rhombohedral Li2Sr2Ni15 [R-3m], (10-11) face by r²SCAN => surface energy σ 1.50 J/m²
monoclinic ScB3O6 [C2], (10-1) face by r²SCAN => surface energy σ 0.79 J/m²
ThAg2 [P6/mmm], (10-11) surface by r2SCAN+rVV10 => surface energy σ 1.39 J/m²
rhombohedral PbSnSe2 [R-3m], (10-17) face by RPBE => surface energy σ 0.07 J/m²
tetragonal Hf4NiGa [P4/mcc], (001) face, nonmagnetic calculation by PBEsol => surface energy σ 2.11 J/m²
CaRh2O4 [Pnma], (001) surface by r2SCAN+rVV10 => surface energy σ 1.93 J/m²
Ca16CrSi7O32 [P1], (101) surface by r²SCAN => surface energy σ 1.01 J/m²
tetragonal FePt4 [I4/m], (121) face by r²SCAN => surface energy σ 1.64 J/m²
monoclinic Cu2HgSiSe3S [Cm], (001) face by r²SCAN (remark: may be polar) => surface energy σ 0.79 J/m²
trigonal Hf6CN2 [P-31m], (10-10) face by PBEsol => surface energy σ 2.32 J/m²
rhombohedral Sr14Sn3As12 [R3], (10-14) face by r²SCAN => surface energy σ 0.70 J/m²
hexagonal ScMnSi [P-62m], (11-21) face by r²SCAN => surface energy σ 1.59 J/m²